Calculated properties

Ru(0001)-(2×2) with 0.25 ML of O in hcp sites, surface Ru atom (bonded to O and 9 Ru, and to C of the adsorbate; 1.1 Å below the adsorbate-free surface's top heavy atom) beside the adsorbed product of the step Pt(MeCp)Me3 → C9H15Pt* + H* (Pt(MeCp)Me3 dissociates at a C-H bond of the ring's methyl), surface concentration Γ = 0.99 nm⁻² / r²SCAN+rVV10 (remark: the product may have lower forms) / interatomic distance between bonded Ru and O atoms: 2.02 Å / length of the shortest ruthenium–ruthenium bond: 2.56 Å / length of the longest ruthenium–ruthenium bond: 2.86 Å / substrate–adsorbate bond distance d(Ru–C): 2.57 Å